First-principles data

Within GGA-PBEsol, LiNbSO in C2/m (remark: doubtful: the cell and its end members may not have kept one structure) is found to have a ΔH<sub>mix</sub> relative to LiNbO<sub>2</sub> (P63/mmc) and LiNbS<sub>2</sub> (P63/mmc) of 146.3 meV per atom.

Within DFT-LDA, a (0001) slab of hexagonal K<sub>3</sub>Bi in P6<sub>3</sub>/mmc (film thickness 21.7 Å) is found to have an electron affinity of 1.60 eV.

A (100) slab of BaMg<sub>2</sub>O<sub>3</sub> in Immm (film thickness 3.5 Å) was studied in HSE, where its calculated energy gap equals 3.52 eV.

Y<sub>4</sub>In<sub>2</sub>O in I4/mmm was studied in GGA-PBEsol, where its density of states within about 0.4 eV of the Fermi energy equals 0.596 states/eV per atom.

Cr substituting for Al in Ti2AlC MAX phase in P63/mmc (1 in 8) was studied in PET-OMat-S (machine-learned potential), where its substitution energy equals 2.02 eV.

Ba2Ag2S2Se in P-1 was studied in M08-SO, where its calculated max. energy gap near E<sub>F</sub> equals 3.777 eV and its calculated E<sub>gap</sub> (HOMO-LUMO) equals 3.777 eV.

Within MACE-MPA-0 (machine-learned potential), Zr<sub>6</sub>VSb<sub>2</sub> in P-62m is found to have a VRH shear modulus G of 49.85 GPa, a VRH-averaged elastic modulus E of 129.0 GPa, an elastic stiffness constant C<sub>11</sub> of 163.8 GPa, an elastic stiffness constant C<sub>12</sub> of 77.19 GPa, an elastic stiffness constant C<sub>13</sub> of 78.45 GPa and an elastic stiffness constant C<sub>33</sub> of 143.3 GPa.

A neutral molybdenum vacancy defect (VMo) (6-fold site) in Mo<sub>9</sub>NiSi<sub>6</sub> in C2 (periodic cell with 32 atoms) was studied in r²SCAN, where its average outward displacement of the defect's nearest neighbors equals -0.216 Å and its largest displacement of a host atom equals 0.283 Å.

A (10-10) slab of IrCu<sub>3</sub> in P6<sub>3</sub>/mmc (film thickness 4.5 Å) was studied in r²SCAN, where its density of states within about 0.2 eV of the Fermi energy equals 0.810 states/eV per atom.

Within GGA-PBEsol, a Zn_Hg center in stannite-type Cu2HgSnTe4 (1 out of 4) is found to have a substitution energy of -0.41 eV.

The (110) surface of Li2CaBr4 in C2/m (16.2 Å film) was studied in GGA-PBEsol, where its surface energy equals 0.23 J/m2.

Within HSE, a (110) slab of AgBiF<sub>4</sub> in I4<sub>1</sub>md (film thickness 10.8 Å) is found to have a valence band maximum below the vacuum level of 7.89 eV.

Ta<sub>2</sub>CSeS in P2/m was studied in vdW-DF-cx (remark: doubtful: it includes the strain energy of another functional's geometry), where its ΔH<sub>mix</sub> relative to Ta<sub>2</sub>CS<sub>2</sub> (R-3m) and Ta<sub>2</sub>CSe<sub>2</sub> (R-3m) equals 0.167 meV per atom.

Within HSE, Zr<sub>6</sub>MnZn<sub>5</sub> in Immm is found to have a calculated energy gap of 0.00 eV.

Within r²SCAN, a (11-20) slab of InSn<sub>3</sub> in P-6m2 (film thickness 8.2 Å) is found to have a density of states within about 0.2 eV of the Fermi energy of 0.438 states/eV per atom.

A neutral aluminum vacancy defect (VAl) (7-fold site) in SrCu<sub>2</sub>Al<sub>3</sub> in Cmcm (periodic cell with 24 atoms) was studied in HSE, where its density of states within about 0.4 eV of the Fermi energy equals 0.255 states/eV per atom.

CdBe<sub>2</sub>HgTe<sub>4</sub> in I-42m was studied in GGA-PBEsol, where its direction-averaged hole mass m<sub>h</sub> (harmonic mean) equals 0.196 m_0, its VRH shear modulus G equals 22.42 GPa, its VRH-averaged elastic modulus E equals 58.52 GPa, its elastic stiffness constant C<sub>11</sub> equals 67.85 GPa, its elastic stiffness constant C<sub>12</sub> equals 38.69 GPa and its elastic stiffness constant C<sub>13</sub> equals 40.61 GPa.

Ti4Co3Pd in C2/m was studied in PBEsol+DMFT, where its largest paramagnetic-state d-shell local moment at long times equals 0.401 μ_B, its largest unscreened (instantaneous) d-shell local moment equals 1.640 μ_B and its QP mass enhancement equals 1.482.

Within vdW-DF3-opt1, SiCN2 in Pmn21 (remark: doubtful: it includes the strain energy of another functional's geometry) is found to have a ΔH<sub>mix</sub> relative to CN (Pnnm) and SiN (Pnnm) of 241.2 meV per atom.

Within HSE, a (110) slab of AgIn<sub>4</sub> in I4/mmm (film thickness 9.3 Å) (remark: doubtful) is found to have a density of states within about 0.2 eV of the Fermi energy of 0.370 states/eV per atom.

A (11-20) slab of Y<sub>2</sub>SnC in P6<sub>3</sub>/mmc (film thickness 7.2 Å) was studied in EV93 (remark: doubtful), where its density of states within about 0.2 eV of the Fermi energy equals 0.499 states/eV per atom.

Within HSE, Fe substituting for Ni in Ni2SiO4 in Fd-3m (1 in 8) is found to have a substitution energy of -0.13 eV.

Within r²SCAN+SOC, a (110) slab of Ca<sub>3</sub>AgIn<sub>2</sub> in P4/mmm (film thickness 10.5 Å) (remark: doubtful: it includes the strain energy of another functional's geometry) is found to have a surface energy of 0.63 J/m2.

Ag substituting for In (11-fold site) in Pd2In3 in P-3m1 (1 in 27) was studied in SG4, where its density of states within about 0.4 eV of the Fermi energy equals 0.269 states/eV per atom.

Within DFT-LDA, a (100) slab of Sc<sub>4</sub>Bi<sub>2</sub>O in I4/mmm (film thickness 6.4 Å) is found to have a work function of 3.59 eV.

Zr4O4TeS3 in I4mm was studied in HSE06+D3, where its calculated energy gap equals 1.76 eV.

A neutral gold vacancy defect (VAu) (8-fold site) in Ca<sub>4</sub>RhAu<sub>3</sub> in R-3m (periodic cell with 32 atoms) was studied in r²SCAN, where its average outward displacement of the defect's nearest neighbors equals 0.008 Å and its largest displacement of a host atom equals 0.024 Å.

Within r²SCAN+rVV10, a neutral V-on-Ti antisite in CrTiVSe4 in P1 (35-atom cell) is found to have a density of states within about 0.4 eV of the Fermi energy of 0.361 states/eV per atom, a spin polarisation of the electronic states near the Fermi level of 84.25 %, a net spin magnetization integrated over the cell of 36 μ_B and a largest single-site spin moment (m<sub>max</sub>) of 3.237 μ_B.

MnFe<sub>3</sub>Co<sub>3</sub> in Fmm2 was studied in MACE-MPA-0 (machine-learned potential), where its average volume per atom equals 11.5 Å³/atom.

Within HSE, tellurium-site antimony (SbTe) in Ge<sub>7</sub>S<sub>2</sub>Se<sub>4</sub>Te in R3m (sublattice concentration 1/4) is found to have a substitution energy of 0.68 eV.

Within HSE, a neutral copper vacancy defect (VCu) (next to 8 Al and 2 Ru) in RuIrCu<sub>2</sub>Al<sub>8</sub> in C222 (periodic cell with 36 atoms) is found to have a density of states within about 0.4 eV of the Fermi energy of 0.308 states/eV per atom.

Within r²SCAN, oxygen-site sulfur (SO) (site 1 of 3) in Ga<sub>2</sub>Al<sub>3</sub>O<sub>8</sub> in C2/m (sublattice concentration 1/16) is found to have a substitution energy of 4.67 eV.